First-principles data

ordered Ga₀.₅Al₀.₅Bi (I4̄2d), gap: HSE06, wavelength: 365, period: 100, width: 30, height: 150
functional: an index that was given by hand
remark: with an index that was given by hand
WGP transmission T (λ = 365 nm): 58 %
index of refraction of the film at 365 nm: 4.01
k_film(365 nm): 2.47

Hf₂TaPt₆ (Cmcm)
functional: Meep, on r²SCAN
WGP transmission T (λ = 365 nm): 58 %

Mo₂AlGe₃ (C2), gap: HSE06, wavelength: 365, period: 100, width: 30, height: 150
functional: Meep, on r²SCAN
WGP transmission T (λ = 365 nm): 58 %

Ru₃OsGa₄Al₄ (P4mm), gap: HSE06, wavelength: 365, period: 100, width: 30, height: 170
functional: Meep, on r²SCAN
WGP transmission T (λ = 365 nm): 54 %

NaLi₁₁Ag₆BiSb₅ (P4̄m2)
functional: Meep, on r²SCAN with the gap of HSE06
WGP transmission T (λ = 365 nm): 58 %

ScHf₂Ir₂PtSnBiTe (Imm2)
functional: Meep, on r²SCAN with the gap of HSE06
WGP transmission T (λ = 365 nm): 58 %

MoGeSi (P4/nmm), gap: HSE06, wavelength: 365, period: 100, width: 30, height: 150
functional: an index that was given by hand
remark: with an index that was given by hand
WGP transmission T (λ = 365 nm): 58 %
index of refraction of the film at 365 nm: 4.02
k_film(365 nm): 2.49